DFT results

r2SCAN+rVV10 predicts that monoclinic P21/c HfO2 co-doped with La (9.38%) and V (9.38%) on the cation sublattice (fully relaxed, single Hf26La3V3O64 SQS) has a mean Bader charge of La of 2.14 e, a mean Bader charge of Hf of 2.72 e, a mean Bader charge of V of 2.36 e and a mean Bader charge of O of -1.31 e.
r2SCAN+rVV10 predicts that monoclinic (P21/c) ZrO2 with La on 9.38% of the cation sites and V on 9.38% of the cation sites (stress-free, one quasi-random Zr26La3V3O64 cell) has a mean Bader charge of La of 2.14 e, a mean Bader charge of Zr of 2.68 e, a mean Bader charge of V of 2.35 e and a mean Bader charge of O of -1.30 e.
r2SCAN+rVV10 gives the antipolar Pbca phase of Hf0.5Zr0.5O2 with 3.12% cation-site La and 1.56% anion-site H substitution (fully relaxed, single Zr16Hf15LaO63H SQS) a mean Bader charge of La of 2.12 e, a mean Bader charge of Hf of 2.72 e, a mean Bader charge of Zr of 2.69 e, a mean Bader charge of O of -1.35 e and a mean Bader charge of H of -0.63 e.